Relaxed structures from a DFT study of the reaction Si-O + NH3 → Si-NH2 + H-O of one molecule with one Si-O bond in amorphous Y2Si2O7

They can include metastable forms, forms that only their symmetry keeps from distorting, and reference structures, such as a clean host or a free molecule. Many lattices were held, and may come from another functional. Learned potentials proposed many of the starting structures, and made any amorphous part.

A cell of the film with the gas or its products, at a minimum along the reaction's path (3 H, 1 N, 70 O, 20 Si and 20 Y atoms), relaxed in r2SCAN+rVV10:
114
Lattice="11.3825 -0.0127 -0.055 -0.011 11.2241 0.1663 -0.0553 0.1671 11.233" pbc="T T T"
O 8.501 1.275 -0.016
O 5.724 5.453 0.138
O 7.925 4.153 0.285
Si 7.338 5.69 0.264
Si 1.152 8.234 0.348
O 2.944 2.806 0.358
O 1.471 6.619 0.356
O 8.603 9.445 0.444
Y 9.936 3.161 0.611
O 10.923 8.43 0.592
Si 0.272 5.584 0.913
O 11.369 1.028 1.138
O 0.671 4.077 1.248
O 2.055 9.177 1.217
O 3.074 0.386 1.354
Y 4.363 9.705 1.517
O 5.318 2.755 1.661
O 7.726 6.203 1.774
O 4.225 7.336 1.752
O 6.015 11.233 1.775
Y 8.288 11.17 2.042
O 11.032 6.351 2.142
Y 9.237 7.705 2.27
Si 5.738 1.38 2.425
Y 2.29 3.181 2.518
Y 7.058 4.137 2.579
O 9.485 3.381 2.774
O 10.298 9.793 2.815
Y 1.317 10.678 2.751
O 7.238 1.81 2.949
O 2.724 5.385 2.863
Si 4.065 6.321 2.989
O 7.729 9.264 3.191
O 5.306 5.364 3.38
O 3.375 9.768 3.48
O 4.948 1.017 3.802
O 9.178 0.502 3.926
O 2.238 1.073 3.926
O 0.657 3.599 3.911
O 1.344 8.209 3.866
Si 10.443 3.643 4.084
Y 0.903 6.038 4.068
Si 10.122 10.449 4.301
O 3.798 7.233 4.417
Si 2.802 8.601 4.412
O 3.662 3.133 4.464
O 10.261 5.23 4.499
O 8.484 7.217 4.509
Si 3.634 1.518 4.633
O 7.26 4.032 4.742
Si 7.941 8.715 4.699
O 0.233 10.724 4.845
Y 7.856 1.903 5.13
O 9.896 2.841 5.411
O 9.27 9.531 5.408
Y 5.084 4.456 5.458
O 6.621 8.985 5.606
Y 8.64 5.386 5.869
O 2.892 9.111 5.948
O 3.625 0.974 6.156
O 1.205 6.241 6.168
O 6.859 0.348 6.339
O 6.182 6.193 6.401
Y 1.664 11.056 6.419
O 5.987 2.814 6.8
Y 4.348 7.705 6.857
Si 6.695 10.027 6.896
O 3.797 5.337 7.066
O 0.011 0.807 7.273
O 8.39 3.557 7.446
O 10.511 5.038 7.521
Si 0.662 5.588 7.489
O 0.653 9.323 7.611
O 5.321 9.77 7.708
Y 10.462 2.641 7.776
O 8.18 6.507 7.803
O 7.917 9.512 7.818
Y 9.978 10.372 7.83
Si 6.915 3.37 7.996
Si 6.603 6.222 7.975
Y 4.91 0.986 8.063
O 1.556 4.339 8.062
Si 3.207 4.448 8.297
H 3.075 9.825 8.255
O 8.945 1.053 8.528
O 3.897 3.002 8.482
O 2.924 7.828 8.495
O 0.521 6.829 8.615
Si 1.371 8.247 8.571
O 6.357 4.753 8.669
O 5.667 7.265 8.761
N 3.105 10.699 8.781
H 2.208 10.918 9.226
O 6.765 2.398 9.309
Y 9.729 6.548 9.257
O 9.751 8.773 9.454
H 3.683 10.384 9.578
Si 7.836 1.138 9.734
O 3.512 5.147 9.737
Y 6.835 9.021 9.794
O 6.771 11.171 9.778
O 10.882 2.394 10.018
O 1.241 8.876 10.059
O 4.332 1.223 10.344
O 1.643 0.889 10.379
O 10.666 10.925 10.414
O 7.861 6.945 10.459
Y 4.868 3.528 10.64
Y 4.064 7.04 10.669
Si 0.092 1.087 10.812
O 4.947 9.012 10.841
Si 9.938 9.542 10.857
O 10.41 5.494 10.997
Si 2.981 1.399 11.205

A cell of the film after the reaction (3 H, 1 N, 70 O, 20 Si and 20 Y atoms), relaxed in r2SCAN+rVV10:
114
Lattice="11.3825 -0.0127 -0.055 -0.011 11.2241 0.1663 -0.0553 0.1671 11.233" pbc="T T T"
O 5.694 5.469 0.116
O 1.358 0.504 0.236
O 2.996 2.477 0.193
O 1.423 6.495 0.2
O 7.812 4.121 0.28
Si 7.306 5.684 0.251
Si 1.152 8.112 0.326
O 8.6 9.37 0.44
Y 9.792 3.144 0.572
O 10.922 8.351 0.561
Si 0.255 5.471 0.821
O 0.669 3.957 1.105
O 10.527 1.029 1.198
O 3.471 11.162 1.206
O 2.143 8.869 1.257
O 6.19 0.028 1.491
O 5.315 2.728 1.653
O 7.731 6.209 1.748
Y 4.713 9.5 1.709
O 4.306 7.248 1.76
Y 8.482 11.227 1.982
O 11.068 6.247 2.07
Y 2.321 3.148 2.347
Y 9.289 7.668 2.298
Si 5.818 1.345 2.362
Y 1.519 10.573 2.541
Y 7.054 4.135 2.587
O 9.439 3.456 2.745
O 2.738 5.323 2.76
O 10.359 9.741 2.796
O 7.292 1.817 2.918
Si 4.066 6.248 2.974
O 7.779 9.29 3.17
O 5.311 5.318 3.388
O 2.383 1.125 3.472
O 3.381 9.682 3.507
O 5.013 0.912 3.718
O 0.658 3.567 3.788
O 1.297 8.133 3.848
O 9.28 0.508 3.929
Si 10.455 3.649 4.021
Y 0.942 5.964 4.018
Si 10.245 10.461 4.258
Si 3.65 1.466 4.45
O 3.712 3.084 4.375
O 3.736 7.139 4.403
Si 2.744 8.514 4.407
O 10.295 5.237 4.462
O 8.527 7.25 4.518
O 7.255 4.022 4.747
Si 8.007 8.766 4.686
O 0.389 10.745 4.729
Y 7.901 1.891 5.094
O 9.919 2.869 5.37
Y 5.041 4.449 5.449
O 9.365 9.564 5.396
O 6.655 9.041 5.55
Y 8.664 5.364 5.824
O 2.809 9.009 5.945
O 3.517 0.902 5.979
O 1.234 6.136 6.135
O 6.833 0.385 6.33
O 6.131 6.226 6.363
Y 1.633 10.938 6.449
O 5.895 2.813 6.751
Y 4.308 7.712 6.887
Si 6.634 10.057 6.857
O 3.788 5.294 7.113
O 11.342 0.754 7.153
O 8.353 3.51 7.363
O 10.519 5 7.512
Si 0.678 5.547 7.477
O 0.641 9.317 7.642
O 5.194 9.849 7.585
O 8.181 6.498 7.737
Y 10.44 2.598 7.765
O 7.845 9.508 7.781
Y 9.919 10.342 7.803
Si 6.868 3.367 7.911
Si 6.599 6.236 7.92
Y 4.838 0.968 7.969
O 1.549 4.304 8.105
Si 3.2 4.415 8.348
O 8.92 1.031 8.453
O 3.878 2.955 8.542
O 6.359 4.759 8.604
O 0.535 6.823 8.57
O 2.943 7.859 8.561
Si 1.386 8.248 8.591
O 5.69 7.295 8.728
H 1.835 1.07 8.931
N 2.618 0.481 9.244
O 6.712 2.368 9.185
Y 9.727 6.491 9.203
O 9.698 8.712 9.416
Si 7.777 1.126 9.623
H 2.171 10.784 9.558
O 6.749 11.123 9.695
O 3.513 5.12 9.783
Y 6.928 8.962 9.81
O 10.929 2.281 10.021
O 1.217 8.892 10.071
O 4.688 1.189 10.387
O 7.869 6.872 10.407
O 10.57 10.86 10.388
Y 4.89 3.517 10.66
Y 4.07 7.076 10.664
H 5.355 0.631 10.833
Si 9.918 9.445 10.835
O 10.352 5.413 10.939
Si 2.986 1.049 11.014
Si 11.17 0.995 10.975
O 5.147 8.927 10.959
O 8.303 1.497 11.093

A cell of the film with the gas or its products, at a minimum along the reaction's path (3 H, 1 N, 70 O, 20 Si and 20 Y atoms), relaxed in r2SCAN+rVV10:
114
Lattice="11.3825 -0.0127 -0.055 -0.011 11.2241 0.1663 -0.0553 0.1671 11.233" pbc="T T T"
O 5.739 5.324 0.113
Si 7.353 5.561 0.239
O 2.966 2.67 0.33
O 7.94 4.023 0.256
O 1.485 6.487 0.326
Si 1.166 8.102 0.322
O 8.619 9.312 0.426
Y 9.949 3.032 0.582
O 10.937 8.297 0.568
Si 0.286 5.453 0.884
O 0.019 0.917 1.171
O 0.685 3.945 1.214
O 2.071 9.043 1.19
O 3.099 0.245 1.317
Y 4.382 9.568 1.496
O 5.344 2.619 1.624
O 7.744 6.072 1.75
O 4.237 7.201 1.726
O 6.036 11.097 1.747
Y 8.306 11.039 2.021
O 11.047 6.217 2.114
Y 9.254 7.574 2.251
Si 5.755 1.245 2.394
Y 2.297 3.047 2.484
Y 7.072 4.002 2.551
O 9.495 3.246 2.746
Y 1.335 10.55 2.72
O 2.735 5.251 2.834
O 10.313 9.666 2.792
O 7.251 1.674 2.929
Si 4.075 6.186 2.961
O 7.747 9.136 3.172
O 5.319 5.23 3.35
O 3.383 9.635 3.457
O 4.956 0.882 3.765
O 1.353 8.07 3.838
O 9.201 0.376 3.905
O 2.251 0.955 3.876
O 0.667 3.467 3.881
Y 0.916 5.902 4.041
Si 10.454 3.511 4.055
Si 10.143 10.323 4.279
O 3.679 3.006 4.428
O 3.808 7.098 4.389
Si 2.81 8.464 4.385
O 10.27 5.099 4.465
O 8.507 7.092 4.492
Si 3.644 1.39 4.593
O 7.273 3.902 4.715
Si 7.961 8.589 4.68
O 0.257 10.593 4.82
Y 7.871 1.774 5.108
O 9.908 2.713 5.385
Y 5.098 4.327 5.429
O 9.288 9.411 5.389
O 6.637 8.856 5.583
Y 8.656 5.253 5.843
O 2.9 8.972 5.922
O 3.634 0.846 6.116
O 1.214 6.106 6.143
O 6.867 0.221 6.317
O 6.196 6.062 6.374
Y 1.682 10.918 6.403
O 6 2.685 6.773
Y 4.359 7.573 6.83
Si 6.703 9.899 6.873
O 3.81 5.207 7.037
O 0.022 0.671 7.246
O 8.404 3.421 7.417
O 10.523 4.904 7.497
Si 0.675 5.453 7.464
O 0.661 9.185 7.584
O 5.326 9.646 7.68
Y 10.477 2.506 7.752
O 8.195 6.377 7.775
O 7.925 9.382 7.795
Y 9.988 10.237 7.8
Si 6.618 6.093 7.947
Y 4.921 0.858 8.02
Si 6.929 3.239 7.97
O 1.571 4.205 8.036
Si 3.223 4.318 8.268
H 3.095 9.674 8.262
O 3.913 2.872 8.45
O 8.961 0.919 8.505
O 2.937 7.699 8.469
Si 1.382 8.112 8.546
O 6.373 4.623 8.641
O 0.536 6.693 8.592
O 5.682 7.137 8.732
N 3.104 10.572 8.745
Y 9.742 6.421 9.232
H 2.204 10.78 9.192
O 6.78 2.266 9.281
O 9.762 8.646 9.432
H 3.692 10.311 9.553
Si 7.852 1.007 9.711
O 3.53 5.015 9.708
Y 6.852 8.89 9.775
O 6.79 11.038 9.759
O 10.897 2.262 9.993
O 1.251 8.745 10.033
O 1.66 0.76 10.348
O 4.349 1.089 10.304
O 7.876 6.815 10.433
O 10.682 10.796 10.402
Y 4.887 3.396 10.61
Y 4.079 6.909 10.644
Si 0.112 0.958 10.789
O 4.968 8.876 10.823
Si 9.953 9.412 10.837
O 10.423 5.364 10.969
Si 3.001 1.264 11.172
O 8.462 1.314 11.194

A cell of the film with the gas or its products, at a minimum along the reaction's path (3 H, 1 N, 70 O, 20 Si and 20 Y atoms), relaxed in r2SCAN+rVV10:
114
Lattice="11.3825 -0.0127 -0.055 -0.011 11.2241 0.1663 -0.0553 0.1671 11.233" pbc="T T T"
O 8.535 1.17 0.015
O 5.801 5.285 0.137
Si 7.424 5.551 0.232
O 3.01 2.613 0.28
O 7.993 4.015 0.278
O 1.522 6.519 0.319
Si 1.124 8.122 0.302
O 8.576 9.298 0.514
Y 9.971 3.065 0.579
O 10.898 8.298 0.612
Si 0.308 5.464 0.799
O 2.083 9.05 1.132
O 0.14 1.011 1.242
O 0.722 3.967 1.161
O 3.138 0.224 1.297
Y 4.388 9.547 1.508
O 5.357 2.611 1.609
O 6.018 11.104 1.735
O 7.762 6.072 1.752
O 4.285 7.188 1.795
O 11.009 6.181 2.025
Y 8.274 11.043 2.054
Y 9.248 7.568 2.303
Si 5.731 1.239 2.402
Y 2.27 2.99 2.437
Y 7.091 3.993 2.561
O 9.462 3.229 2.74
Y 1.339 10.539 2.717
O 2.779 5.199 2.78
O 10.236 9.673 2.792
O 7.211 1.66 2.981
Si 4.097 6.141 3.001
O 7.663 9.153 3.213
O 5.348 5.21 3.407
O 3.353 9.597 3.485
O 4.901 0.853 3.745
O 0.636 3.448 3.825
O 1.33 8.027 3.763
O 9.219 0.42 3.918
O 2.228 0.961 3.868
Y 0.92 5.852 3.935
Si 10.43 3.532 4.03
Si 10.11 10.33 4.282
O 3.686 3.008 4.434
O 10.251 5.137 4.381
O 3.793 7.061 4.403
Si 2.756 8.41 4.391
O 8.48 7.12 4.534
Si 3.618 1.395 4.593
O 7.29 3.891 4.736
Si 7.892 8.602 4.711
O 0.241 10.54 4.775
Y 7.891 1.785 5.133
O 9.888 2.812 5.405
O 9.204 9.464 5.403
Y 5.135 4.293 5.475
O 6.542 8.828 5.621
Y 8.714 5.257 5.863
O 1.352 5.997 5.984
O 2.818 8.851 5.951
O 3.616 0.857 6.122
O 6.837 0.214 6.321
O 6.284 6.029 6.379
Y 1.625 10.922 6.399
Y 4.454 7.547 6.735
O 6.087 2.677 6.827
Si 6.611 9.904 6.898
O 11.328 0.728 7.132
O 3.872 5.293 7.086
Si 0.809 5.594 7.402
O 8.474 3.488 7.506
O 10.634 5.071 7.468
O 0.387 9.208 7.459
O 5.195 9.727 7.67
Y 9.876 10.295 7.746
Y 10.538 2.586 7.793
O 8.283 6.404 7.791
O 7.82 9.36 7.805
Y 4.913 0.884 7.972
Si 6.995 3.266 8.033
O 1.621 4.294 8.039
Si 6.705 6.121 7.961
Si 3.259 4.369 8.288
O 3.95 2.915 8.413
O 0.819 6.909 8.403
O 8.968 0.979 8.545
Si 1.503 8.567 8.482
N 2.426 10.241 8.513
O 6.417 4.658 8.669
O 5.752 7.199 8.674
O 3.112 7.827 8.651
H 3.727 8.553 8.896
Y 9.932 6.591 9.146
H 3.286 10.2 9.065
H 1.839 10.831 9.114
O 6.79 2.283 9.335
O 9.627 8.793 9.474
Si 7.874 1.023 9.762
O 3.575 5.013 9.75
Y 6.922 8.869 9.843
O 6.847 11.024 9.816
O 10.928 2.276 10.031
O 1.003 8.74 10.018
O 4.295 0.983 10.171
O 1.646 0.729 10.348
O 7.954 6.785 10.415
Y 4.918 3.372 10.605
O 10.641 10.852 10.583
O 10.508 5.377 10.824
Y 4.099 6.824 10.827
O 4.967 8.797 10.834
Si 0.133 0.989 10.859
Si 9.91 9.455 10.913
Si 3.015 1.202 11.125

A cell of the film after the reaction (3 H, 1 N, 70 O, 20 Si and 20 Y atoms), relaxed in r2SCAN+rVV10:
114
Lattice="11.3825 -0.0127 -0.055 -0.011 11.2241 0.1663 -0.0553 0.1671 11.233" pbc="T T T"
O 8.517 1.177 0.006
O 5.797 5.285 0.144
Si 7.423 5.548 0.245
O 2.978 2.618 0.272
O 7.988 4.013 0.289
O 1.501 6.513 0.32
Si 1.132 8.118 0.305
O 8.591 9.328 0.512
Y 9.972 3.048 0.58
O 10.913 8.331 0.627
Si 0.293 5.461 0.811
O 2.1 9.044 1.127
O 0.119 0.97 1.194
O 0.71 3.965 1.176
O 3.121 0.227 1.29
Y 4.398 9.573 1.537
O 5.313 2.635 1.633
O 7.761 6.078 1.762
O 4.27 7.203 1.792
O 6.006 11.135 1.762
O 10.998 6.192 2.033
Y 8.263 11.061 2.058
Y 9.246 7.587 2.3
Si 5.716 1.27 2.426
Y 2.278 3.013 2.451
Y 7.079 4.011 2.57
O 9.461 3.232 2.742
Y 1.334 10.548 2.714
O 2.763 5.221 2.8
O 10.241 9.689 2.803
O 7.203 1.696 2.977
Si 4.082 6.164 3.003
O 7.664 9.166 3.205
O 5.333 5.229 3.398
O 3.345 9.618 3.497
O 4.906 0.89 3.785
O 2.234 0.993 3.834
O 0.634 3.468 3.831
O 1.324 8.043 3.771
O 9.204 0.436 3.913
Y 0.901 5.869 3.945
Si 10.427 3.538 4.033
Si 10.114 10.357 4.288
O 10.233 5.139 4.39
O 3.792 7.083 4.409
Si 2.75 8.425 4.396
O 3.659 3.032 4.465
O 8.479 7.138 4.532
Si 3.597 1.416 4.612
O 7.266 3.92 4.746
Si 7.903 8.625 4.706
O 0.245 10.581 4.781
Y 7.884 1.813 5.132
O 9.892 2.801 5.401
O 9.21 9.484 5.402
Y 5.1 4.34 5.471
O 6.557 8.866 5.614
Y 8.685 5.274 5.859
O 1.287 6.012 6.004
O 2.809 8.873 5.952
O 3.577 0.867 6.139
O 6.862 0.252 6.323
O 6.232 6.085 6.394
Y 1.607 10.911 6.446
O 6.001 2.695 6.831
Y 4.479 7.662 6.769
Si 6.646 9.943 6.888
O 3.832 5.288 7.089
O 11.321 0.729 7.154
Si 0.72 5.569 7.398
O 8.408 3.472 7.457
O 10.563 5.015 7.459
O 0.37 9.204 7.464
O 5.224 9.752 7.643
Y 10.492 2.583 7.782
O 8.243 6.406 7.796
O 7.84 9.382 7.801
Y 9.883 10.308 7.792
Y 4.885 0.881 8
Si 6.938 3.272 8.017
O 1.575 4.299 8.044
Si 6.665 6.135 7.973
Si 3.218 4.358 8.282
O 0.669 6.878 8.412
O 8.944 1.007 8.542
O 3.897 2.913 8.468
Si 1.472 8.532 8.472
N 2.536 10.081 8.491
H 2.773 6.67 8.634
O 2.976 7.621 8.565
O 6.377 4.668 8.665
O 5.734 7.214 8.72
H 3.49 9.83 8.749
Y 9.879 6.56 9.167
O 6.758 2.301 9.333
H 2.159 10.631 9.271
O 9.614 8.763 9.489
O 3.526 5.095 9.715
Si 7.848 1.046 9.755
O 6.826 11.045 9.792
Y 6.961 8.89 9.851
O 10.931 2.279 10.011
O 1.006 8.723 10.015
O 4.303 1.001 10.192
O 1.657 0.708 10.31
O 7.941 6.786 10.43
O 10.638 10.848 10.492
Y 4.875 3.396 10.617
Si 0.136 0.976 10.809
O 10.484 5.362 10.847
Y 4.189 6.906 10.814
O 5.094 8.825 10.931
Si 9.923 9.46 10.908
Si 3.002 1.204 11.121

A cell of the film with the gas or its products, at a minimum along the reaction's path (3 H, 1 N, 70 O, 20 Si and 20 Y atoms), relaxed in r2SCAN+rVV10:
114
Lattice="11.1059 0.0941 0.065 0.0935 11.8725 0.4058 0.0668 0.4114 10.7812" pbc="T T T"
O 4.646 0.641 0.07
O 9.485 2.73 0.36
O 4.829 3.84 0.747
Si 3.222 3.997 0.69
O 8.815 6.087 0.67
O 0.129 7.109 0.701
O 8.685 8.835 0.717
O 2.313 2.707 1.095
Si 8.088 2.938 1.1
Si 10.401 5.828 1.124
O 0.685 0.534 1.169
O 7.012 1.753 1.175
O 4.345 10.118 1.257
Y 6.417 5.356 1.618
Si 1.092 10.813 1.558
O 2.727 5.235 1.702
Si 3.287 6.801 1.69
Si 5.167 11.454 1.687
O 10.968 9.878 1.902
O 6.736 11.08 1.932
O 4.855 6.97 2.145
Y 8.83 10.542 2.13
O 8.026 3.809 2.472
O 2.414 7.882 2.466
O 4.612 0.317 2.668
O 10.357 5.591 2.683
O 9.161 0.659 2.769
Y 2.344 1.068 2.789
O 2.159 10.768 2.758
Y 0.243 7.69 3.023
Y 6.858 0.925 3.258
O 9.173 8.712 3.429
O 5.365 4.768 3.534
O 7.433 6.585 3.478
O 0.295 2.044 3.66
O 3.39 2.803 3.69
Si 10.02 1.289 4.021
Y 3.113 9.412 4.149
O 1.196 5.965 4.19
Si 4.756 3.505 4.278
Y 9.121 4.558 4.305
Si 8.395 7.618 4.276
O 5.795 2.285 4.632
Y 5.368 6.825 4.554
O 5.295 9.136 4.588
O 1.259 8.488 4.684
O 8.886 2.215 4.803
Y 1.661 3.861 4.828
O 7.279 10.984 4.811
O 9.41 6.751 5.199
O 3.391 7.26 5.155
O 2.839 11.624 5.29
Si 1.829 6.842 5.414
Si 6.516 9.748 5.45
O 10.45 11.876 5.381
O 7.496 8.354 5.505
O 4.147 3.877 5.742
O 10.773 4.142 5.862
O 7.63 4.413 5.928
H 11.189 8.222 6.047
Y 4.221 1.558 6.186
O 1.97 2.162 6.383
O 2.072 5.427 6.409
O 5.608 6.057 6.634
N 0.535 7.446 6.603
O 2.707 9.489 6.823
Si 2.397 11.115 6.766
Y 7.879 2.318 6.852
Si 10.447 11.325 6.892
O 6.143 0.709 7.031
H 11.161 6.687 7.036
O 6.134 9.961 7.027
Si 6.847 5.154 7.144
O 9.894 9.835 7.072
Y 9.059 7.84 7.24
O 0.892 11.291 7.327
O 9.536 0.565 7.449
Si 10.788 4.259 7.457
H 0.795 7.984 7.451
Y 3.821 5.068 7.621
O 3.402 11.852 7.794
Si 2.075 2.368 7.987
O 9.481 3.467 8.04
O 7.83 6.108 8.005
O 6.295 3.899 8.059
O 10.63 5.753 8.112
O 3.68 2.728 8.192
O 3.127 7.135 8.189
Si 6.391 11.114 8.184
O 0.966 3.582 8.278
Si 2.724 8.692 8.272
O 7.911 10.849 8.736
O 1.187 8.582 8.908
O 7.743 1.547 9.067
O 1.668 1.379 9.193
O 3.589 9.553 9.264
Si 8.782 12.116 9.301
O 9.283 7.967 9.399
Y 9.025 5.011 9.546
O 5.56 10.917 9.53
Y 1.592 6.53 9.843
O 2.917 4.808 9.915
Y 5.913 2.688 10.039
Y 3.408 11.666 9.992
Y 10.839 9.659 10.381
O 9.718 11.638 10.51
Y 0.561 2.664 10.679
O 6.779 7.555 10.68
Si 8.342 7.93 10.723
Y 5.067 8.97 10.729
O 7.352 4.351 10.78
O 11.093 5.185 10.84
O 3.347 7.523 10.88
O 1.603 10.72 10.867

A cell of the film with the gas or its products, at a minimum along the reaction's path (3 H, 1 N, 70 O, 20 Si and 20 Y atoms), relaxed in r2SCAN+rVV10:
114
Lattice="11.1059 0.0941 0.065 0.0935 11.8725 0.4058 0.0668 0.4114 10.7812" pbc="T T T"
O 9.614 2.431 0.644
O 4.919 3.965 0.609
Si 3.291 4.051 0.603
O 0.155 7.078 0.739
O 8.836 6.183 0.758
O 8.768 8.939 0.873
O 2.494 2.686 1
Si 8.214 2.978 1.103
Si 10.427 5.793 1.129
O 6.985 1.926 1.22
O 4.497 10.177 1.154
O 0.913 0.505 1.356
Si 5.386 11.488 1.532
Y 6.484 5.375 1.589
O 2.769 5.211 1.668
Si 3.202 6.803 1.704
Si 1.228 10.76 1.733
O 6.94 11.173 1.773
O 4.805 6.993 2.045
O 11.055 9.89 2.065
Y 8.89 10.519 2.417
O 4.806 0.362 2.517
O 8.094 3.883 2.465
Y 2.719 0.986 2.684
O 10.463 5.514 2.665
O 2.357 7.799 2.651
O 9.202 0.669 2.844
O 2.316 10.638 2.917
Y 6.929 1.048 3.246
O 7.368 6.812 3.238
Y 0.198 7.466 3.187
O 5.369 4.778 3.49
O 9.318 8.713 3.574
O 11.03 2.644 3.71
O 3.351 2.815 3.681
Si 9.967 1.448 4.038
O 1.381 5.655 4.11
Si 8.433 7.552 4.213
Si 4.706 3.553 4.258
Y 9.323 4.412 4.278
Y 5.456 6.852 4.427
Y 2.987 9.259 4.427
O 7.345 10.875 4.503
O 5.729 2.316 4.603
O 5.191 9.19 4.627
O 9.467 6.526 4.837
O 8.694 2.129 4.853
Y 1.567 3.636 4.899
O 10.711 0.383 5.006
O 3.49 7.076 5.11
O 1.204 7.991 5.105
Si 1.981 6.545 5.321
Si 6.551 9.743 5.275
O 2.917 11.724 5.318
O 7.459 8.302 5.386
O 4.088 3.927 5.724
O 7.706 4.497 5.89
O 10.776 4.07 6.076
H 10.682 8.354 6.066
Y 4.294 1.65 6.256
O 2.015 2.105 6.501
O 1.963 5.44 6.526
O 5.61 6.104 6.513
H 10.433 6.856 6.681
O 2.683 9.569 6.781
O 9.741 10.276 6.835
Si 2.464 11.229 6.795
N 10.362 7.843 6.88
O 6.435 10.036 6.911
Si 10.557 11.618 6.877
O 6.228 0.784 7.038
Y 7.986 2.502 6.966
Si 6.916 5.321 7.04
O 0.964 11.372 7.399
O 9.636 0.815 7.472
Y 3.88 5.151 7.608
H 11.044 8.08 7.606
Y 8.421 8.744 7.572
Si 10.855 4.315 7.659
O 7.81 6.441 7.805
O 3.532 11.874 7.813
Si 2.151 2.361 8.1
O 6.389 4.106 8.055
O 3.114 7.196 8.138
Si 6.475 11.193 8.148
O 3.744 2.813 8.218
O 9.434 3.719 8.23
Si 2.609 8.722 8.228
O 10.915 5.789 8.321
O 0.968 3.468 8.428
O 8.017 10.92 8.71
O 1.089 8.602 8.849
O 7.805 1.565 9.114
O 3.502 9.569 9.223
O 1.813 1.34 9.295
Si 8.917 12.201 9.302
Y 8.979 5.542 9.385
O 5.621 10.766 9.405
O 9.23 8.073 9.509
Y 1.468 6.499 9.708
O 2.959 4.91 9.85
Y 6.037 2.813 10.025
Y 3.487 11.64 10.012
O 9.931 11.655 10.392
Y 10.972 9.684 10.551
O 4.896 1.071 10.703
O 7.617 4.4 10.721
O 6.818 7.653 10.722
Y 4.956 8.884 10.714
Y 0.592 2.623 10.783
O 11.028 5.127 10.851
O 3.136 7.63 10.926
Si 8.369 8.058 10.897
O 1.731 10.695 11.029

A cell of the film after the reaction (3 H, 1 N, 70 O, 20 Si and 20 Y atoms), relaxed in r2SCAN+rVV10:
114
Lattice="11.1059 0.0941 0.065 0.0935 11.8725 0.4058 0.0668 0.4114 10.7812" pbc="T T T"
O 4.655 0.593 0.066
O 9.52 2.656 0.52
O 8.652 8.853 0.597
Si 3.202 3.992 0.719
O 4.813 3.831 0.754
O 8.765 6.1 0.809
O 0.088 7.085 0.809
O 2.302 2.69 1.118
Si 8.092 2.936 1.146
O 0.699 0.474 1.185
O 7.007 1.751 1.207
Si 10.367 5.791 1.179
O 4.384 10.041 1.228
Si 1.111 10.749 1.535
O 2.693 5.207 1.743
Y 6.386 5.347 1.657
Si 5.183 11.387 1.664
Si 3.179 6.795 1.751
O 10.981 9.823 1.892
O 6.754 11.053 1.922
Y 8.855 10.535 2.037
O 4.765 6.961 2.147
O 7.977 3.801 2.524
O 4.615 0.242 2.65
Y 2.417 1.005 2.738
O 10.389 5.461 2.721
O 2.316 7.811 2.657
O 2.268 10.723 2.658
O 9.167 0.559 2.838
Y 0.148 7.614 3.151
Y 6.849 0.849 3.266
O 9.087 8.677 3.333
O 5.293 4.741 3.54
O 7.291 6.613 3.509
O 0.306 1.914 3.743
O 3.372 2.745 3.782
Si 10.009 1.184 4.091
Y 3.062 9.42 4.205
Si 4.76 3.465 4.319
Y 9.097 4.512 4.325
O 1.222 5.831 4.269
Si 8.316 7.627 4.254
O 0.809 9.297 4.49
H 0.27 10.104 4.533
O 5.792 2.222 4.599
Y 5.251 6.785 4.575
O 5.247 9.068 4.688
Y 1.537 3.63 4.818
O 8.913 2.148 4.866
O 7.201 10.957 4.862
O 9.432 6.726 5.024
O 3.209 7.247 5.198
O 2.825 11.594 5.276
O 7.558 8.365 5.545
Si 6.507 9.691 5.518
O 10.412 11.749 5.46
Si 1.859 6.442 5.621
O 4.288 3.828 5.83
O 10.73 4.106 5.931
O 7.568 4.349 5.905
H 0.731 8.413 5.898
Y 4.268 1.543 6.224
N 0.676 7.483 6.348
O 1.992 2.115 6.435
O 2.104 5.123 6.538
O 5.602 6.085 6.643
O 2.662 9.467 6.786
Si 2.418 11.109 6.772
Y 7.925 2.325 6.916
Si 10.477 11.303 7.022
O 6.16 0.72 7.115
Si 6.865 5.187 7.107
O 6.111 9.955 7.077
Y 9.519 7.663 7.161
H 0.875 7.644 7.335
O 9.998 9.816 7.343
O 0.939 11.348 7.372
O 9.571 0.59 7.52
Si 10.807 4.298 7.525
Y 3.936 4.981 7.747
O 7.948 6.135 7.828
O 3.462 11.805 7.784
Si 2.081 2.343 8.037
O 9.457 3.567 8.116
O 6.296 4.012 8.132
O 10.748 5.81 8.142
O 3.689 2.707 8.247
O 3.093 7.063 8.165
Si 2.665 8.623 8.226
Si 6.394 11.093 8.227
O 0.926 3.506 8.352
O 7.916 10.88 8.783
O 1.136 8.495 8.875
O 7.772 1.574 9.123
O 1.701 1.331 9.23
O 3.548 9.486 9.209
O 9.289 7.736 9.43
Si 8.79 12.128 9.356
Y 8.972 5.181 9.527
O 5.549 10.841 9.555
Y 1.496 6.478 9.819
O 2.903 4.814 9.947
Y 3.414 11.6 9.983
Y 5.935 2.672 10.087
Y 10.824 9.607 10.344
O 9.732 11.643 10.559
Y 0.528 2.617 10.701
O 6.755 7.487 10.672
Si 8.318 7.884 10.725
Y 5.001 8.873 10.693
O 7.393 4.346 10.81
O 11.015 5.182 10.84
O 1.585 10.667 10.827
O 3.163 7.574 10.958
